formula; space group; system; method; remark; result
pristine TiN(100); -; "bis(cyclopentadienyl)ruthenium adsorbed on a full inhibitor layer of pyridine (bound by pyridine → C5H4N* + ½ H2; 4.5 per nm²), less one molecule per cell,, 1.78 nm² cell, gas at 10 Pa"; transition-state theory on r²SCAN+rVV10; "not checked against measurements; with estimated vibrations"; log10(equilibrium coverage) of the molecularly adsorbed species at 250 °C, as a fraction of sites and with reactions neglected -7.4
C6H6 on Si-terminated tetragonal MoSi2(112) at an initial Si adatom coverage of 16.9 × 10¹⁴ cm⁻²; -; 1.24 nm² cell; optB88-vdW//rev-vdW-DF2; "the same calculation in rev-vdW-DF2 missed its lab check on clean surfaces; the surface itself rearranges; the layer rearranges into a lower form than its reference; the layer has a lower arrangement that the search missed"; "adsorption energy (negative values indicate binding) -0.84 eV; shift in adsorption energy vs. the clean surface (positive if weaker) 0.03 eV"
GaEt3 adsorbed on bare NiSi(010), in the setting Pnma, whose b is the shortest axis; -; coverage 0.89 per nm², reacted: split into GaC2H5 (on Ni) and 2 × C2H5 (on Si), 2 Ga-C bonds opened; vdW-DF2; "not checked against measurements; the thin slab distorts; the surface is metastable, as it has a lower form; other products may be lower"; ΔE_ads, reactive, from the gas phase (exothermic < 0) -2.25 eV
CHC(CF3)O* → CHC(CF2)O* + F* on Cu(111); -; -; RPBE//rev-vdW-DF2; -; activation energy from the adsorbed reactant 1.38 eV
ZnGaInO4; No. 10; P on the O site, with its cations ordered, on the O site with 3 In + 1 Zn neighbours at a mean 2.12 Å, net spin 1 μB at charge +4 and 0 μB at charge +3; HSE06 + one-dimensional multiphonon theory; "it has rearranged away from the named sites; one charge is never the lowest (negative U); an unsure charge correction; one vibration describes it poorly; from an extrapolated curve; near or past the s-wave limit, so it only shows fast capture; such values missed their lab check badly, and real capture can be far faster"; "direct non-radiative multiphonon capture cross-section for electrons at 300 K, defect initially in charge state +4 1.3e-11 cm²; direct non-radiative multiphonon capture cross-section for electrons at 150 K, defect initially in charge state +4 2.7e-11 cm²; direct non-radiative multiphonon capture cross-section for electrons at 450 K, defect initially in charge state +4 8.6e-12 cm²; C_n (300 K, direct multiphonon capture, defect charge q = +4 before capture) 0.00031 cm³/s; thermal activation energy of σ_n near 300 K, electron capture at q = +4 -0.03 eV"
an N vacancy near the interface of Si3N4 on Si(001); -; 3.2 Å into the amorphous Si3N4 from interface 1, at a site bonded to 3 Si; HSE; "one site in one model; a metastable level; the defect moves or rebonds away from this site; this method missed its lab check"; "E(0/-1) − E_V, with E_V of Si 0.45 eV; energy from the 0/-1 defect level up to the conduction band minimum of silicon 0.68 eV; (0/-1) charge transition level above the a-Si3N4 VBM 1.89 eV; E_CBM(a-Si3N4) − ε(0/-1) 2.56 eV"
H interstitial defect in the vicinity of the monoclinic ZrO2(001)/a-SiO2 interface; -; 4.7 Å into the monoclinic ZrO2 from interface 1, bonded to 1 O at charge +1, bonded to 3 Zr at charge -1; HSE; "one site in one model; the H stays a proton, with its electrons on the stack's own atoms; this method missed its lab check"; isotropic Zr-91 hyperfine coupling constant of the atom with the largest spin density, charge state 0 33.9 MHz
N occupying the oxygen site in amorphous 1:4:1 In-Ga-Zn oxide; -; mean over sites; DD-PBE0; "a learned potential made the glass; not checked against measurements, and a related check on crystals missed"; "ΔE for filling V_O with ½N2 (q = 0 → -1, E_F = E_CBM, negative if favorable) -0.74 eV; ΔE for filling V_O with ½N2 (q = +2 → -1, E_F = E_CBM, negative if favorable) -2.23 eV"
gas-phase reaction Hf(CH3O)(MeCp)2(CH3) + B(OH)(OSiH3)2 → Hf(OB(OSiH3)2)(CH3O)(MeCp)(CH3) + MeCpH; -; "second reactant: a molecular model of boron's hydroxyl; surface modeled: silica; MeCpH: 1-methylcyclopentadiene"; ωB97X-D3(BJ); -; "length of the new hafnium–oxygen bond in the first reaction product 1.98 Å; Mayer bond order (MBO) of the newly formed Hf–O bond in the first product 0.87; Hirshfeld charge of Hf in the first product 0.70 e; H-C distance (new bond, second product) 1.11 Å; Mayer bond order between the newly bonded H and C atoms in the second product 0.92"
In-Ga-Zn oxide (amorphous, 2:1:1 metal atomic ratio); -; O atom (bonded to 1 In, 2 Ga and 1 Zn at 1.94 to 2.39 Å), defect-free, quenched sample 4; HSE06 on r²SCAN geometries; "such values missed their lab check; a learned potential made the glass"; ¹⁷O quadrupole coupling constant (C_Q) -1.54 MHz
Si; -; Sb-vacancy pair (Sb(Si)–V(Si)), net spin 0 μB at charge +1 and 1 μB at charge 0; HSE06 + one-dimensional multiphonon theory; "the spin is unsure; such values missed their lab check badly, and real capture can be far faster"; "σ_p (direct multiphonon, 300 K, q = 0) 2.1e-14 cm²; σ_p (direct multiphonon, 150 K, q = 0) 2.1e-14 cm²; σ_p (direct multiphonon, 450 K, q = 0) 1.9e-14 cm²; C_p (300 K, direct multiphonon capture, defect charge q = 0 before capture) 3.2e-07 cm³/s; E_a of the hole-capture cross-section σ_p(T) around 300 K (initial charge state q = 0) 0.00 eV"
free-standing puckered GeS ML with Ge at one S site; -; -; HSE; "the defect holds the carrier little better than the perfect sheet does; an unsure charge correction; such values missed their lab check"; "E(+2/+1) - E_VBM -0.53 eV; E_CBM - E(+2/+1) 2.98 eV; position of the +2/+1 defect transition level relative to E_vac -6.12 eV; E(-1/-2) - E_VBM 2.60 eV; E_CBM - E(-1/-2) -0.15 eV; position of the -1/-2 defect transition level relative to E_vac -2.99 eV"